Simulation summary

With r²SCAN+rVV10, we obtain for titanium at the coherent interface between copper (111) and bilayer hexagonal BN (minimum-energy site, areal solute density 1/0.66 nm⁻², commensurate 1:1 surface cells, θ = 0°, ε(BN) = 0.7%, 0.7%) (remark: an idealized interface, with no sites tried inside the BN) a distance from the Ti solute to the nearest Cu atom of 2.52 angstrom, a Bader charge on the Ti solute atom of 1.40 e, an on-site moment of the Ti solute by Hirshfeld population analysis of 0.00 Bohr magnetons and a Voronoi volume of the Ti solute of 11.9 Å³.